Calculated properties

Q: What does r2SCAN meta-GGA give for In2Ga7Sn (space group Cmmm)?
A: The plasma frequency is 6.96 eV, the rms Fermi velocity is 10.2 ×10⁵ m/s, the resistivity times mean free path is 11.0 ×10⁻¹⁶ Ω m², the lowest plasma frequency is 5.88 eV, the highest plasma frequency is 8.09 eV and the resistivity times mean free path along best axis is 8.58 ×10⁻¹⁶ Ω m².

Q: What does r2SCAN meta-GGA give for LiZr2Cd5 (space group I4/mmm)?
A: The plasma frequency is 4.29 eV, the rms Fermi velocity is 5.31 ×10⁵ m/s, the resistivity times mean free path is 15.8 ×10⁻¹⁶ Ω m², the lowest plasma frequency is 3.22 eV, the highest plasma frequency is 4.73 eV and the resistivity times mean free path along best axis is 13.1 ×10⁻¹⁶ Ω m².

Q: What does r2SCAN meta-GGA give for Y3RhPt2Ga2Sn (space group Amm2)?
A: The plasma frequency is 3.70 eV, the rms Fermi velocity is 3.92 ×10⁵ m/s, the resistivity times mean free path is 16.1 ×10⁻¹⁶ Ω m², the lowest plasma frequency is 3.00 eV, the highest plasma frequency is 4.72 eV and the resistivity times mean free path along best axis is 9.91 ×10⁻¹⁶ Ω m².

Q: What does r2SCAN+rVV10 give for ZrTeS (space group P63mc)?
A: The plasma frequency is 0.35 eV, the rms Fermi velocity is 2.23 ×10⁵ m/s, the lowest plasma frequency is 0.10 eV, the highest plasma frequency is 0.42 eV and the resistivity times mean free path along best axis is 774 ×10⁻¹⁶ Ω m².

Task: estimate the r2SCAN meta-GGA result for V2CrPt8 (space group C2/m).
Answer: plasma frequency 2.25 eV, rms Fermi velocity 1.86 ×10⁵ m/s, resistivity times mean free path 19.9 ×10⁻¹⁶ Ω m², lowest plasma frequency 1.81 eV, highest plasma frequency 2.77 eV and resistivity times mean free path along best axis 13.4 ×10⁻¹⁶ Ω m²

Task: estimate the r2SCAN meta-GGA result for Pd8AgAs2 (space group Cm).
Answer: plasma frequency 3.35 eV, rms Fermi velocity 3.92 ×10⁵ m/s, resistivity times mean free path 18.3 ×10⁻¹⁶ Ω m², lowest plasma frequency 2.88 eV, highest plasma frequency 4.03 eV and resistivity times mean free path along best axis 13.6 ×10⁻¹⁶ Ω m²

Task: estimate the r2SCAN meta-GGA result for Y3Ge2S (space group Immm).
Answer: plasma frequency 3.49 eV, rms Fermi velocity 5.19 ×10⁵ m/s, resistivity times mean free path 22.3 ×10⁻¹⁶ Ω m², lowest plasma frequency 2.75 eV, highest plasma frequency 3.89 eV and resistivity times mean free path along best axis 19.0 ×10⁻¹⁶ Ω m²

Task: estimate the r2SCAN meta-GGA result for Sr3Ag8 (space group Immm).
Answer: plasma frequency 4.51 eV, rms Fermi velocity 7.54 ×10⁵ m/s, resistivity times mean free path 19.4 ×10⁻¹⁶ Ω m², lowest plasma frequency 3.73 eV, highest plasma frequency 4.99 eV and resistivity times mean free path along best axis 15.8 ×10⁻¹⁶ Ω m²

Q: What does r2SCAN meta-GGA give for Sc4Co2Ag (space group R-3m)?
A: The plasma frequency is 3.00 eV, the rms Fermi velocity is 3.26 ×10⁵ m/s, the resistivity times mean free path is 18.8 ×10⁻¹⁶ Ω m², the lowest plasma frequency is 2.79 eV, the highest plasma frequency is 3.11 eV and the resistivity times mean free path along best axis is 17.5 ×10⁻¹⁶ Ω m².

Task: estimate the r2SCAN meta-GGA result for Hf2Rh2Ag (space group P4/mbm).
Answer: plasma frequency 3.72 eV, rms Fermi velocity 3.80 ×10⁵ m/s, resistivity times mean free path 14.9 ×10⁻¹⁶ Ω m², lowest plasma frequency 2.95 eV, highest plasma frequency 4.05 eV and resistivity times mean free path along best axis 13.2 ×10⁻¹⁶ Ω m²

Q: What does r2SCAN meta-GGA give for WCrMnGa (space group F-43m)?
A: The plasma frequency is 2.74 eV, the rms Fermi velocity is 2.19 ×10⁵ m/s, the resistivity times mean free path is 15.6 ×10⁻¹⁶ Ω m² and the spin polarisation of current is -99 %.

Q: What does r2SCAN meta-GGA give for Mo2Ni3Ge (space group P6_3/mmc)?
A: The plasma frequency is 1.95 eV, the rms Fermi velocity is 1.60 ×10⁵ m/s, the resistivity times mean free path is 22.6 ×10⁻¹⁶ Ω m², the lowest plasma frequency is 1.90 eV, the highest plasma frequency is 2.05 eV and the resistivity times mean free path along best axis is 22.3 ×10⁻¹⁶ Ω m².